Calculated properties

formula	system	method	remark	ε∞ (mean)
Gd,Ta-codoped polar orthorhombic Hf₀.₅Zr₀.₅O₂ (Pca2₁) with 6.25% Gd and 6.25% Ta on the cation sites	σ = 0, single SQS configuration, Hf₁₄Zr₁₄Gd₂Ta₂O₆₄	r²SCAN	not checked against measurements	4.89
lutetium and tantalum co-doped Hf₀.₅Zr₀.₅O₂, monoclinic P21/c polymorph, 6.25% and 6.25% of cation sites respectively	σ = 0, single SQS configuration, Hf₁₄Zr₁₄Lu₂Ta₂O₆₄	r2SCAN+rVV10	not checked against measurements	4.76
Pca21-phase ZrO₂ doped with 3.12% Al and 3.12% Y (cation-site basis) and containing 1.56% compensating O vacancies (O-site basis)	σ = 0, single SQS configuration, Zr₃₀AlYO₆₃	r²SCAN	not checked against measurements	4.90
polar Pca2₁ ZrO₂ containing Sb on 6.25% of cation sites together with compensating O-site vacancies on 1.56% of O sites	σ = 0, single SQS configuration, Zr₃₀Sb₂O₆₃	LDA	not checked against measurements	5.66
Ce-doped t-Hf₀.₂₅Zr₀.₇₅O₂ (P42/nmc, 6.25% Ce on cation sites)	σ = 0, single SQS configuration, Zr₂₃Hf₇Ce₂O₆₄	LDA	not checked against measurements	5.68
(Gd,Ge):ZrO₂, tetragonal P42/nmc, 6.25% Gd plus 3.12% Ge cation-site substitution with compensating vacancies on 1.56% of O sites	σ = 0, single SQS configuration, Zr₂₉Gd₂GeO₆₃	r²SCAN	not checked against measurements	4.98
polar orthorhombic (Pca21) ZrO2 with S on 3.12% of the anion sites	stress-free, Zr32O62S2 cell	PBEsol	not checked against measurements	5.79
Ti-doped t-HfO₂ (P42/nmc, 6.25% Ti on cation sites)	lattice-matched to the polar phase's (111) plane under +2% biaxial strain, own minimum-energy orientation, cation disorder from a single Hf₃₀Ti₂O₆₄ SQS	r2SCAN+rVV10	not checked against measurements; the tetragonal cell is distorted, and is tetragonal only on average	4.81
tetragonal (P42/nmc) Hf0.5Zr0.5O2	stress-free, one quasi-random Hf16Zr16O64 cell	LDA	not checked against measurements	5.41
aluminum and niobium co-doped HfO₂, monoclinic P21/c polymorph, 6.25% and 6.25% of cation sites respectively	σ = 0, single SQS configuration, Hf₂₈Al₂Nb₂O₆₄	HSE06	not checked against measurements	4.31
polar Pca2₁ ZrO₂ containing Sr on 9.38% of cation sites together with compensating O-site vacancies on 4.69% of O sites	σ = 0, single SQS configuration, Zr₂₉Sr₃O₆₁	r²SCAN	not checked against measurements	4.80
polar Pca2₁ HfO₂ containing In on 18.8% of cation sites together with compensating O-site vacancies on 4.69% of O sites	σ = 0, single SQS configuration, Hf₂₆In₆O₆₁	HSE06	not checked against measurements; the polar phase is strongly distorted	4.32
polar orthorhombic (Pca21) Hf0.5Zr0.5O2 with Ca on 3.12% of the cation sites and compensating vacancies on 1.56% of the O sites	stress-free, one quasi-random Zr16Hf15CaO63 cell	LDA	not checked against measurements	5.26
tetragonal (P42/nmc) phase of Hf₀.₅Zr₀.₅O₂ doped with Ga on 12.5% of cation sites, with 3.12% of the O sites vacant for charge compensation	lattice-matched to the polar phase's (111) plane under -2% biaxial strain, own minimum-energy orientation, cation disorder from a single Hf₁₄Zr₁₄Ga₄O₆₂ SQS	LDA	not checked against measurements; the tetragonal cell is distorted, and is tetragonal only on average	5.20
tetragonal (P42/nmc) phase of ZrO₂ doped with Sr on 3.12% of cation sites, with 1.56% of the O sites vacant for charge compensation	lattice-matched to the polar phase's (001) plane under -3% biaxial strain, own minimum-energy orientation, cation disorder from a single Zr₃₁SrO₆₃ SQS	r2SCAN+rVV10	not checked against measurements	5.04
tetragonal (P42/nmc) ZrO2 with La on 6.25% of the cation sites, Ce on 3.12% of the cation sites and compensating vacancies on 1.56% of the O sites	stress-free, one quasi-random Zr29La2CeO63 cell	PBEsol	not checked against measurements	5.61
tetragonal (P42/nmc) Hf0.5Zr0.5O2 with Al on 6.25% of the cation sites, Ge on 3.12% of the cation sites and compensating vacancies on 1.56% of the O sites	stress-free, one quasi-random Zr15Hf14Al2GeO63 cell	PBEsol	not checked against measurements; the tetragonal cell is distorted, and is tetragonal only on average	5.17
Ta-doped monoclinic HfO₂ (P21/c) with 12.5% of cation sites doped and charge-compensating cation vacancies on 3.12% of cation sites	σ = 0, single SQS configuration, Hf₂₇Ta₄O₆₄	LDA	not checked against measurements	5.08
lanthanum and vanadium co-doped ZrO₂, monoclinic P21/c polymorph, 6.25% and 6.25% of cation sites respectively	σ = 0, single SQS configuration, Zr₂₈La₂V₂O₆₄	r2SCAN+rVV10	not checked against measurements	5.01
polar Pca2₁ HfO₂ containing Cd on 3.12% of cation sites together with compensating O-site vacancies on 1.56% of O sites	σ = 0, single SQS configuration, Hf₃₁CdO₆₃	r2SCAN+rVV10	not checked against measurements	4.71
Ga,Nb-codoped polar orthorhombic ZrO₂ (Pca2₁) with 3.12% Ga and 3.12% Nb on the cation sites	σ = 0, single SQS configuration, Zr₃₀GaNbO₆₄	r2SCAN+rVV10	not checked against measurements	5.09
tetragonal (P42/nmc) phase of HfO₂ doped with Ca on 3.12% of cation sites, with 1.56% of the O sites vacant for charge compensation	σ = 0, single SQS configuration, Hf₃₁CaO₆₃	r²SCAN	not checked against measurements; the tetragonal cell is distorted, and is tetragonal only on average; the atoms moved further after the cell was relaxed, which leaves some stress	4.65
tetragonal (P42/nmc) ZrO₂ co-doped with 12.5 at.% Lu and 12.5 at.% Nb (cation basis)	σ = 0, single SQS configuration, Zr₂₄Lu₄Nb₄O₆₄	PBEsol	not checked against measurements	5.58
tetragonal (P42/nmc) phase of HfO₂ doped with Al on 12.5% of cation sites, with 3.12% of the O sites vacant for charge compensation	lattice-matched to the polar phase's (001) plane under 0% biaxial strain, own minimum-energy orientation, cation disorder from a single Hf₂₈Al₄O₆₂ SQS	r²SCAN	not checked against measurements; the tetragonal cell is distorted, and is tetragonal only on average	4.44
polar o-ZrO₂ with 6.25% of the cations replaced by Te	σ = 0, single SQS configuration, Zr₃₀Te₂O₆₄	PBEsol	not checked against measurements	5.68
tetragonal (P42/nmc) HfO2	clamped to the polar phase's (101) plane at -2% biaxial strain, in its own lowest orientation	LDA	not checked against measurements	5.22
polar orthorhombic (Pca21) HfO2 with La on 6.25% of the cation sites, Sc on 6.25% of the cation sites and compensating vacancies on 3.12% of the O sites	stress-free, one quasi-random Hf28La2Sc2O62 cell	r2SCAN+rVV10	not checked against measurements	4.70
Si-doped t-HfO₂ (P42/nmc, 6.25% Si on cation sites)	lattice-matched to the polar phase's (111) plane under -2% biaxial strain, own minimum-energy orientation, cation disorder from a single Hf₃₀Si₂O₆₄ SQS	PBEsol	not checked against measurements; the tetragonal cell is distorted, and is tetragonal only on average	4.97
Gd,F-codoped monoclinic Hf₀.₅Zr₀.₅O₂ (P21/c) with Gd on 3.12% of cation sites and F on 1.56% of anion sites	σ = 0, single SQS configuration, Zr₁₆Hf₁₅GdO₆₃F	r2SCAN+rVV10	not checked against measurements	4.70
P42/nmc-phase ZrO₂ whose cation sites are 3.12% Sc and whose anion sites are 1.56% F	σ = 0, single SQS configuration, Zr₃₁ScO₆₃F	r2SCAN+rVV10	not checked against measurements	5.06
tetragonal (P42/nmc) ZrO2 with Nb on 6.25% of the cation sites and N on 3.12% of the anion sites	stress-free, one quasi-random Zr30Nb2O62N2 cell	LDA	not checked against measurements	5.80
Sn-doped t-HfO₂ (P42/nmc, 3.12% Sn on cation sites)	σ = 0, single SQS configuration, Hf₃₁SnO₆₄	PBEsol	not checked against measurements	5.18